First-principles data

Task: estimate the DFT-PBE result for P_Te in ordered Mg₀.₅Zn₀.₅Te [No. 115] (1 in every 16 substituted).
Answer: a-axis length 4.437 Å, c-axis lattice parameter 6.352 Å, average distance from the dopant site to its 4 nearest neighbors 2.423 Å and ΔV/V (per-atom volumes) -2.184 %

Q: What does PBE+D3(BJ) give for a free-standing 2D crystal of MoTe₂ [No. 11] (3 ML)?
A: The density of states within about 0.2 eV of the Fermi energy is 0.328 states/eV per atom.

Q: What does PW91 give for the (001) surface of rock-salt SiC [Fm-3m] (8.1 Å film) (remark: doubtful: it includes the strain energy of another functional's geometry)?
A: The surface formation energy is 1.3 J/m^2.
In the lab, SiC (phase not stated) shows a mean surface energy of 2.8 J/m² (ceramic).

Q: What does HSEsol give for the (110) ordered Mg₀.₂₅Cd₀.₂₅Zn₀.₅O surface [No. 38] (7.7 Å thick)?
A: The ionization potential is 6.2 eV.

Task: estimate the r²SCAN+D3(BJ) result for ZnTiO₃ [No. 12].
Answer: volume per atom 11 Å³ per atom

Q: What does rigid-ion Morse (force field) give for Sc₄ZrTi₂O₁₂ [No. 148]?
A: The shear modulus (VRH average) is 110.1 GPa, the E_Hill is 282.8 GPa, the c11 is 382.3 GPa, the c12 is 160.4 GPa, the c13 is 151.8 GPa and the c33 is 293.0 GPa.

Task: estimate the DFT (LDA) result for Vac_Hf (q = 0) (next to 4 C and 2 N) in Hf₄C₃N [No. 221] (32-atom simulation cell).
Answer: density of states within about 0.4 eV of the Fermi energy 0.186 states/eV per atom

Q: What does rSCAN give for HfTi₄VN₆ [No. 156]?
A: The density of states within about 0.4 eV of the Fermi energy is 0.479 states/eV per atom.